DFT results

Crystal; Space group; System; Theory; Result
Au7CuSn8; #164; -; PBEsol; density of states within about 0.4 eV of the Fermi level 0.351 states/eV per atom
Heusler Co2MnGa; -; Ti_Ga, 1 in 8; rVV10; "density of states within about 0.4 eV of the Fermi level 0.679 states/eV per atom; spin polarisation near the Fermi level 56.13 %; net spin moment of the cell 33.17 μB; largest spin moment on one atom 2.761 μB"
Sc5In2Al; #69; Si_Al, 1 in 4; r2SCAN; density of states within about 0.4 eV of the Fermi level 1.086 states/eV per atom
TiNbZn6; P4/mmm; -; HSEsol; density of states within about 0.4 eV of the Fermi level 0.437 states/eV per atom
NiAs-type TiSe; -; Cr_Ti, 1 in 18; PBEsol; "density of states within about 0.4 eV of the Fermi level 0.662 states/eV per atom; spin polarisation near the Fermi level 4.68 %; net spin moment of the cell 1.879 μB; largest spin moment on one atom 2.728 μB"
Pt2Al3; #164; W_Pt, 1 in 18; HSE06; density of states within about 0.4 eV of the Fermi level 0.243 states/eV per atom
Y2Ir3CoGa4; P-4m2; neutral Ga vacancy (site 3 of 3), 30-atom cell; WC; density of states within about 0.4 eV of the Fermi level 0.604 states/eV per atom
W2Fe3P; #194; S_P, 1 in 6; r2SCAN; "density of states within about 0.4 eV of the Fermi level 0.828 states/eV per atom; spin polarisation near the Fermi level -16.47 %; net spin moment of the cell 37.67 μB; largest spin moment on one atom 2.127 μB"
SrPtCuAl5; #44; -; optB88-vdW; density of states within about 0.4 eV of the Fermi level 0.281 states/eV per atom
Ti3Ta2NbRu6; #107; -; PBEsol; density of states within about 0.4 eV of the Fermi level 1.105 states/eV per atom
La2Pd2In; #127; Ag_Pd, 1 in 12; PBEsol; density of states within about 0.4 eV of the Fermi level 0.670 states/eV per atom
Sr2Cu4ZnSi3; #21; Ga_Si (4-fold site), 1 in 9; OFR2; density of states within about 0.4 eV of the Fermi level 0.408 states/eV per atom
SrRuNiO6; #149; Mn_Ru, 25% Mn; PBEsol; "density of states within about 0.4 eV of the Fermi level 0.470 states/eV per atom; spin polarisation near the Fermi level 39.59 %; net spin moment of the cell 6.937 μB; largest spin moment on one atom 1.585 μB"
Pd3Se4; #141; Te_Se, 1 in 16; r2SCAN; density of states within about 0.4 eV of the Fermi level 0.497 states/eV per atom
YScRhNi; #216; neutral Rh_Y, 32-atom cell; r2SCAN; density of states within about 0.4 eV of the Fermi level 0.614 states/eV per atom
W2TiSi2C5; #156; -; r2SCAN; density of states within about 0.4 eV of the Fermi level 0.399 states/eV per atom